DFT results

MACE-MPA-0 (machine-learned potential) gives substitutional Cd on the Zn site (Cd_Zn) (site 3 of 3) in MgHg₂Zn₃S₆ (No. 8) (1 in 6) a substitution energy E_sub of 0.40 eV.

PBEsol gives Au₃Mg₂Zn (No. 164) a ρ0λ within the basal plane of 9.433 10⁻¹⁶ Ω m², a c-axis resistivity–mean free path product of 9.264 10⁻¹⁶ Ω m² and a ΔH_mix relative to AuZn (Pm3̄m) and AuMg (Pm3̄m) of -3.960 meV per atom.

GFN1-xTB (tight binding) predicts that Si₂SnGe (No. 6) has a mean atomic volume of 24.8 Å3/atom.

PBE gives a thin (112̄0)-oriented layer of LiPt (about 8 Å thick, with In for the outermost Li) an average DOS within approximately ±0.2 eV of the Fermi level of 0.485 states/eV per atom.

PBEsol gives In₃GaAs₂Sb₂ (No. 25) a mean atomic volume of 29.9 Å3/atom.

rev-vdW-DF2 gives a nanosheet of Fe₂AsCl (No. 99) (2 layers) a nearest-neighbor distance averaged over all atoms of 2.426 Å, a thickness d from the bottommost to the topmost atom of 9.505 Å and an avg. interlayer spacing of 6.059 Å.

PBEsol gives W₃GeSi₅ (010) (No. 42) (20.7 Å film) an average DOS within approximately ±0.2 eV of the Fermi level of 0.369 states/eV per atom.

PBE gives Li₄Mg₃Hg (No. 229) a formation enthalpy of -0.15 eV atom⁻¹.